B3 AlSb
functional: HSE06 with spin-orbit coupling
calculated band gap: 1.52 eV
measured: band gap 1.63 eV (300 K, bulk)

TiRh₅As in No. 123
functional: r²SCAN
calculated band gap: 0.00 eV

NaMnF3 in I4/mcm
functional: r²SCAN+U
calculated band gap: 3.28 eV

SrI₂ in No. 164
functional: an optimally tuned hybrid with spin-orbit coupling
calculated band gap: 5.82 eV

BeB4 in Fmm2
functional: GGA-PBE
calculated band gap: 0.00 eV

CeLuO3 in Pnma
functional: r²SCAN
calculated band gap: 0.87 eV

ScFeGe in P-62m
functional: r²SCAN
calculated band gap: 0.00 eV

Sr₂IrH₅ in No. 107
functional: r²SCAN
calculated band gap: 0.82 eV